According to DFT-PBEsol, Ga on the Au site (Ga_Au) (8-fold site) in Ba3LaAu4 (P4/mmm) (1 out of 16) has a density of states within about 0.4 eV of the Fermi level of 0.722 states/eV per atom.

According to SG4, MgBePbGeP4 (I-4) has an elastic constant C33 of 99.53 GPa, an elastic constant C44 of 47.59 GPa, a highest zone-centre vibration of the computed cell of 582.4 cm⁻¹, an energy of mixing from MgBePb2P4 and MgBeGe2P4 in the I-4 structure of -14.89 meV/atom, a Poisson's ratio (Hill average) of 0.286 and a longitudinal speed of sound in a polycrystal of 5.221 km/s.